Q: What does transition-state theory on ωB97M-V//r2SCAN+rVV10 give for (2,4-dimethylpentadienyl)(ethylcyclopentadienyl)ruthenium adsorbed on a full inhibitor layer of acetic acid (bound by AcOH + OH* → C2H3O2* + H2O; 3.4 per nm²), less one molecule per cell, on amorphous SiO<sub>2</sub> surface bearing 4.1 OH groups per nm² (lateral cell area: 1.45 nm²) (remark: not checked against measurements; one patch of a glass that a learned potential made; the slab has a lower form; with estimated vibrations)?
A: The Arrhenius E<sub>a</sub> for molecular desorption at 250 °C is 0.77 eV, the log10 of the molecular desorption rate constant in s⁻¹ at 150 °C is 9.7, the log10 of the molecular desorption rate constant in s⁻¹ at 250 °C is 11.4 and the log10 of the molecular desorption rate constant in s⁻¹ at 350 °C is 12.6.